Compound  Space group  Case  Theory  Remark  Bulk modulus [GPa]
Ir8Co  I4/mmm  -  PET-OMat-S (machine-learned potential)  -  312
Rb₂CaMgBi₂  P4̄m2, tetragonal  -  PET-OMat-S+D3(BJ) (machine-learned potential)  -  19
CTe2  Cmce  at 0.5 GPa  rVV10  -  13
SrMoS₃  Pm3̄m, cubic  -  PBEsol  -  99
TeAsBr  P2₁/m, monoclinic  -  HSE06+D3  -  17
La₃Ag₃Si₂Ge  P6̄2m, hexagonal  -  r2SCAN  -  74
HgCdZn₅O₇  R3m, rhombohedral  -  MACE-MPA-0 (machine-learned potential)  -  111
Co2Pd4Ni3  C2/m  -  EAM (force field)  -  162
Tl₂LiAlH₆  Fm3̄m, cubic  -  PBEsol  -  39
LaAuAl  P6̄m2, hexagonal  -  SevenNet-0 (machine-learned potential)  -  61
Sc₄CoCu₂Ga  R3̄m, rhombohedral  -  PBEsol  -  103
Fe₃Co₂Pt₆Ni  Amm2, orthorhombic  -  EAM (force field)  -  220
YMnCoGe₂  I4̄m2, tetragonal  -  PET-OMat-S (machine-learned potential)  -  110
TaCrAl₆  P4/mmm, tetragonal  -  r2SCAN  doubtful  122
SrPdNiAl₅  Imm2, orthorhombic  -  r2SCAN  -  83
Mg3Lu4Al  P4/mmm  -  PBEsol  -  52